First-principles data

[PBEsol] α-Sn in Fd-3m: electronic density of states near the Fermi level (within about 0.2 eV) = 0.071 states/eV per atom
[PBEsol+D3(BJ)] MgGeSe₃, two-dimensional structure, on the lattice of CdGeSe3: electronic density of states near the Fermi level (within about 0.2 eV) = 0.423 states/eV per atom
[vdW-DF-cx] Ga₆WZr in C2/m, -2% biaxial strain in the (010) plane: electronic density of states near the Fermi level (within about 0.2 eV) = 0.410 states/eV per atom
[r2SCAN] Ru₂CaBaO₆ in Imm2: electronic density of states near the Fermi level (within about 0.2 eV) = 0.251 states/eV per atom, spin polarization near the Fermi level = -98.51 %, highest spin magnetic moment among all atomic sites = 1.066 Bohr magnetons
[SCAN] Ru₂MoTiN₂ in P4mm: electronic density of states near the Fermi level (within about 0.2 eV) = 0.731 states/eV per atom
[LDA] NbN in Fm-3m: electronic density of states near the Fermi level (within about 0.2 eV) = 0.467 states/eV per atom
[vdW-DF-cx] NbSSe in P-3m1: electronic density of states near the Fermi level (within about 0.2 eV) = 0.907 states/eV per atom
[PBEsol] W₂NbS₃Se₃, two-dimensional structure: electronic density of states near the Fermi level (within about 0.2 eV) = 0.454 states/eV per atom
[LDA] In₂SbBi in P4mm: electronic density of states near the Fermi level (within about 0.2 eV) = 0.277 states/eV per atom, average electron speed at the Fermi level = 6.495 10⁵ m/s
[optB88-vdW] Nb₃SnC₂Ge₂ in P3m1: electronic density of states near the Fermi level (within about 0.2 eV) = 0.756 states/eV per atom
[PBE] Al₂LaCsGe₂ in Pmm2: electronic density of states near the Fermi level (within about 0.2 eV) = 0.610 states/eV per atom
[PBE+D3(BJ)] ReMoS₂Se₂ in P-6m2, +1% biaxial strain in the (0001) plane: electronic density of states near the Fermi level (within about 0.2 eV) = 0.445 states/eV per atom, strain-induced change in total energy = 1.861 meV/atom, mean in-plane stress σ∥ (positive = tensile) = 1.704 GPa